Computed values

Calculations on CaRu2SiC (space group Cmcm) with r2SCAN yield an average Bader charge of Ca of 1.43 e, an average Bader charge of Ru of -0.32 e, an average Bader charge of Si of 0.19 e and an average Bader charge of C of -0.98 e. With r2SCAN, we obtain for TiO2 (space group I4/mmm) an average Bader charge of Ti of 2.34 e and an average Bader charge of O of -1.17 e. With r2SCAN, we obtain for orthorhombic Y-Au-Al compound Y3Au2Al7 (space group Cmmm, No. 65) an average Bader charge of Y of 1.56 e and an average Bader charge of Au of -3.51 e. Calculations on tetragonal Sr-Ni-Rh-Sn compound Sr2NiRh3Sn4 (space group P-4m2, No. 115) with r2SCAN yield an average Bader charge of Sr of 1.42 e, an average Bader charge of Ni of -0.40 e, an average Bader charge of Rh of -1.03 e and an average Bader charge of Sn of 0.17 e. With r2SCAN+rVV10, we obtain for orthorhombic lanthanum yttrium selenide (La3YSe6) (space group Pnnm, No. 58) an average Bader charge of La of 1.85 e, an average Bader charge of Y of 1.95 e and an average Bader charge of Se of -1.25 e. Calculations on rhombohedral calcium zirconium tin oxide (Ca2ZrSnO6) (space group R3, No. 146) with r2SCAN yield an average Bader charge of Ca of 1.60 e, an average Bader charge of Zr of 2.65 e, an average Bader charge of Sn of 2.57 e and an average Bader charge of O of -1.40 e. With r2SCAN, we obtain for monoclinic neodymium yttrium sulfide (NdY3S6) (space group P21/m, No. 11) an average Bader charge of Nd of 1.98 e, an average Bader charge of Y of 2.04 e and an average Bader charge of S of -1.35 e. Calculations on orthorhombic Sc-Ru-Pd compound Sc6Ru5Pd (space group Immm, No. 71) with r2SCAN yield an average Bader charge of Sc of 1.50 e, an average Bader charge of Ru of -1.52 e and an average Bader charge of Pd of -1.38 e. Calculations on tetragonal Mg-Zr-Ti compound MgZr3Ti2 (space group P4/mmm, No. 123) with r2SCAN yield an average Bader charge of Mg of 0.96 e, an average Bader charge of Zr of -0.48 e and an average Bader charge of Ti of 0.23 e. With r2SCAN, we obtain for orthorhombic TlZnP3O9 (space group Pbcm, No. 57) an average Bader charge of Tl of 0.87 e, an average Bader charge of Zn of 1.49 e, an average Bader charge of P of 3.87 e and an average Bader charge of O of -1.55 e. With r2SCAN, we obtain for tetragonal yttrium cobalt phosphide (YCo2P2) (space group P4/nmm, No. 129) an average Bader charge of Y of 1.74 e, an average Bader charge of Co of -0.11 e and an average Bader charge of P of -0.76 e. Calculations on Na2Ag3OsO6 (space group C2/m) with r2SCAN yield an average Bader charge of Na of 0.88 e, an average Bader charge of Ag of 0.55 e, an average Bader charge of Os of 2.77 e and an average Bader charge of O of -1.03 e. Calculations on Li3Ni4O8 (space group C2/m) with r2SCAN+U yield an average Bader charge of Li of 0.91 e, an average Bader charge of Ni of 1.47 e and an average Bader charge of O of -1.07 e. Calculations on rhombohedral potassium thallium mercury bromide (K3Tl3HgBr8) (space group R-3m, No. 166) with r2SCAN+rVV10 yield an average Bader charge of K of 0.84 e, an average Bader charge of Tl of 0.68 e, an average Bader charge of Hg of 0.79 e and an average Bader charge of Br of -0.67 e. Calculations on triclinic CuGaI3Cl (space group P1, No. 1) with r2SCAN+rVV10 yield an average Bader charge of Cu of 0.46 e, an average Bader charge of Ga of 1.17 e, an average Bader charge of I of -0.34 e and an average Bader charge of Cl of -0.60 e. With r2SCAN, we obtain for monoclinic barium copper ruthenium fluoride (BaCuRuF7) (space group Cc, No. 9) an average Bader charge of Ba of 1.78 e, an average Bader charge of Cu of 1.37 e, an average Bader charge of Ru of 1.83 e and an average Bader charge of F of -0.71 e. Calculations on monoclinic strontium copper silicide (Sr3Cu3Si) (space group C2/m, No. 12) with r2SCAN yield an average Bader charge of Sr of 1.25 e, an average Bader charge of Cu of -0.95 e and an average Bader charge of Si of -0.90 e. With r2SCAN, we obtain for trigonal Hf-Ni-Zn-In compound Hf2Ni4ZnIn (space group P-3m1, No. 164) an average Bader charge of Hf of 1.65 e, an average Bader charge of Ni of -0.85 e, an average Bader charge of Zn of 0.01 e and an average Bader charge of In of 0.08 e. Calculations on orthorhombic KGe2N3 (space group Cmc21, No. 36) with r2SCAN yield an average Bader charge of K of 0.79 e, an average Bader charge of Ge of 2.12 e and an average Bader charge of N of -1.68 e. Calculations on cubic barium cerium tin oxide (Ba2CeSnO6) (space group Fm-3m, No. 225) with r2SCAN yield an average Bader charge of Ba of 1.59 e, an average Bader charge of Ce of 2.32 e, an average Bader charge of Sn of 2.54 e and an average Bader charge of O of -1.34 e. Calculations on hexagonal tantalum gold carbide (Ta3AuC2) (space group P63/mmc, No. 194) with r2SCAN yield an average Bader charge of Ta of 1.73 e, an average Bader charge of Au of -1.15 e and an average Bader charge of C of -2.03 e. With r2SCAN, we obtain for monoclinic Zr2V4Ge3C3 (space group C2/c, No. 15) an average Bader charge of Zr of 1.69 e, an average Bader charge of V of 1.25 e, an average Bader charge of Ge of -0.91 e and an average Bader charge of C of -1.89 e. With r2SCAN, we obtain for orthorhombic Mg-Ga compound Mg5Ga (space group Cmmm, No. 65) an average Bader charge of Mg of 0.73 e and an average Bader charge of Ga of -3.67 e. With r2SCAN, we obtain for Ti2Se3 (space group P-31c) an average Bader charge of Ti of 1.57 e and an average Bader charge of Se of -1.05 e. With r2SCAN, we obtain for orthorhombic GaSiF5 (space group Immm, No. 71) an average Bader charge of Ga of 0.96 e, an average Bader charge of Si of 3.42 e and an average Bader charge of F of -0.88 e. Calculations on orthorhombic V-Mo-Fe compound V6MoFe (space group Cmmm, No. 65) with r2SCAN yield an average Bader charge of V of 0.34 e, an average Bader charge of Mo of -0.95 e and an average Bader charge of Fe of -1.09 e. Calculations on K2CuHCl6 (space group P21/c) with r2SCAN+rVV10 yield an average Bader charge of K of 0.88 e, an average Bader charge of Cu of 0.99 e, an average Bader charge of H of 0.42 e and an average Bader charge of Cl of -0.53 e. Calculations on orthorhombic Ba-Au-Zn compound Ba3Au2Zn (space group Pnma, No. 62) with r2SCAN yield an average Bader charge of Ba of 1.11 e, an average Bader charge of Au of -1.49 e and an average Bader charge of Zn of -0.36 e. Calculations on tetragonal lanthanum tin antimonide (La4Sn2Sb) (space group I-42d, No. 122) with r2SCAN yield an average Bader charge of La of 1.36 e, an average Bader charge of Sn of -1.84 e and an average Bader charge of Sb of -1.74 e. Calculations on Ba5Ge2Bi (space group I4/mcm) with r2SCAN yield an average Bader charge of Ba of 1.10 e, an average Bader charge of Ge of -1.69 e and an average Bader charge of Bi of -1.93 e. Calculations on tetragonal mercury sulfide (HgS) (space group P42/mnm, No. 136) with r2SCAN+rVV10 yield an average Bader charge of Hg of 0.60 e and an average Bader charge of S of -0.60 e. With r2SCAN, we obtain for cubic Mn-Ru-Rh-Zn compound MnRuRhZn (space group F-43m, No. 216) an average Bader charge of Mn of 0.79 e, an average Bader charge of Ru of -0.46 e, an average Bader charge of Rh of -0.66 e and an average Bader charge of Zn of 0.33 e.